Calculated properties

| Compound | System | Theory | Remark | Result |
|---|---|---|---|---|
| the reaction MoCl4* → MoCl3* + Cl* on Mo(110) precovered with 10.7 CO per nm² | 1.12 nm² cell | rev-vdW-DF2 | this method missed its lab check on clean surfaces' barriers; it may split as it lands; a ligand has nearly left the adsorbed molecule; the saddle has no imaginary mode on a rigid slab | activation barrier from the adsorbed reactant 0.25 eV |
| reaction Al(MeCp)Cl* → Al(MeCp)* + Cl* on Al-terminated D023-ZrAl3(110) | - | r²SCAN+rVV10//rev-vdW-DF2 | the same calculation in rev-vdW-DF2 missed its lab check | activation barrier from the adsorbed reactant 0.17 eV |
| Si2H6* → SiH3SiH2* + H* on Cl-precovered, Si-terminated tetragonal MoSi2(112) (4.8 Cl/nm²) | slab area 1.24 × 10⁻¹⁴ cm² per cell | optB88-vdW//rev-vdW-DF2 | the same calculation in rev-vdW-DF2 missed its lab check on clean surfaces' barriers; the surface itself rearranges; the layer rearranges into a higher form than its reference, and a lower one may exist; only an estimate, as no saddle converged | activation barrier from the adsorbed reactant 0.46 eV; reverse activation barrier from the separately adsorbed products 0.78 eV; energy of the transition state less that on the clean surface, both relative to the gas -0.02 eV |
| the reaction CH3OH* → CH3O* + H* on Ru(0001) precovered with 5.9 C2H5 per nm² | 1.02 nm² cell | RPBE//rev-vdW-DF2 | the reactant is unbound in this method, so this means little | activation barrier from the adsorbed reactant 1.43 eV |
| reaction Rh(cod)(Cp)* → Rh(cyclo[CCH2CH2CHCHCH2CH2CH])(Cp)* + H* on Rh(211) precovered with 7.9 NH per nm² | 1.78 nm² cell, cod: 1,5-cyclooctadiene | RPBE//rev-vdW-DF2 | the reactant is unbound in this method, so this means little | activation barrier from the adsorbed reactant 1.89 eV |
| reaction Ru(dmbd)* → Ru(CH3C(CH)C(CH2)CH3)* + H* on Al/Ru-terminated RuAl(110) | dmbd: 2,3-dimethylbutadiene | r²SCAN+rVV10//rev-vdW-DF2 | the same calculation in rev-vdW-DF2 missed its lab check; the barrier may be too low, as DFT didn't follow the whole path; the slab's lower magnetic state isn't used | activation barrier from the adsorbed reactant 0.69 eV |
| the reaction Ir(CO)* → Ir* + CO* on Ir(100) | - | optB88-vdW//rev-vdW-DF2 | the same calculation in rev-vdW-DF2 missed its lab check | activation barrier from the adsorbed reactant 0.49 eV |
| dissociation of adsorbed CH3CH(CH3)O into adsorbed CH3CH(CH2)O and H on Si/Ti-terminated C54 TiSi2(131) (a < b < c setting) | - | RPBE//rev-vdW-DF2 | - | activation barrier from the adsorbed reactant 1.69 eV |
| reaction AlI3* → AlI2* + I* on Al-terminated θ-CuAl2(001) precovered with 2.2 dmap per nm² | 1.83 nm² cell, dmap: 1-dimethylamino-2-propoxide | optB88-vdW//rev-vdW-DF2 | the same calculation in rev-vdW-DF2 missed its lab check on clean surfaces' barriers; the surface itself rearranges | activation barrier from the adsorbed reactant 0.18 eV |
| dissociation of adsorbed CH3N(CH3)NH into adsorbed CH3N(CH2)NH and H on Pt(111) | - | rev-vdW-DF2 | this method missed its lab check; the barrier may be too low, as DFT didn't follow the whole path | activation barrier from the adsorbed reactant 0.94 eV |
| reaction Ti(N(CH3)2)2Cl2* → Ti(N(CH3)2)Cl2* + N(CH3)2* on Al-terminated γ-TiAl(110) precovered with 3.7 CH3CH(CH2)CH3 per nm² | slab area 1.37 × 10⁻¹⁴ cm² per cell | rev-vdW-DF2 | this method missed its lab check on clean surfaces' barriers; the surface itself rearranges; the layer rearranges into a higher form than its reference, and a lower one may exist; may include a further rebuilding of the surface | activation barrier from the adsorbed reactant 2.12 eV; energy of the transition state relative to the gas-phase reactant 1.58 eV |
| SiH2I2* → SiHI2* + H* on NiSi(111) (Ni/Si-terminated) with 0.6 nm⁻² of preadsorbed 1,4-diisopropyl-1,4-diazabutadiene | 1.54 nm² cell, iPr-dad: 1,4-diisopropyl-1,4-diazabutadiene | r²SCAN+rVV10//rev-vdW-DF2 | the same calculation in rev-vdW-DF2 missed its lab check on clean surfaces' barriers; an adsorbed state may be short-lived; a lower path, on which other bonds change too, may exist; further bonds break past the saddle | activation barrier from the adsorbed reactant 1.37 eV |